We ran r²SCAN on lithium lanthanum arsenide (Li12La3As7) [P1] and found that its magnetic moment per atom is 0.0 μB/atom.
When Al2GeSb2 [P-42_1m] is calculated with r2SCAN+rVV10, the ΔH_f is -0.2 eV atom⁻¹.
We ran HSE on aluminum vanadium oxide (Al2VO4) [I-42d] and found that its largest atomic magnetic moment is 2.10 μB, its net magnetization is 0.00 T and its magnetic energy difference ΔE = E_other − E_FM (lowest-energy other order) is -328 meV per magnetic atom.
When LiMgRhH6 [F-43m] is calculated with r²SCAN, the crystallographic density D_x is 3.27 g cm⁻³, the signed distance to the hull of all other phases (positive above) is -30 meV/atom and the E_coh is 2.94 eV atom⁻¹.